Simulation summary

ωB97M-V//r2SCAN+rVV10 predicts that the reaction Al(NMe2)2* + F* → Al vacancy + AlF(NMe2)2(g) at a top Al atom (originally bonded to 5 F) on α-AlF3(11-20) (1.39 nm² cell) (remark: not checked against measurements; a state may be metastable) has a desorption energy of the etch product of 4.52 eV.
RPBE//r2SCAN+rVV10 predicts that the reaction Hf(OCH3)3* + F* → Hf vacancy + HfF(OCH3)3(g) at a top Hf atom (originally bonded to 6 F; already out on the surface, 6.3 Å from its lattice site) on fluorinated monoclinic HfO2(-111), with 18.3 F per nm² (in a rebuilt form of the surface, 1.31 nm² cell) (remark: not checked against measurements; includes a rearrangement of the surface; the surface has many rebuilt forms, and lower ones may exist; the surface is metastable, as it has a lower form) has a desorption energy of the etch product of -0.20 eV.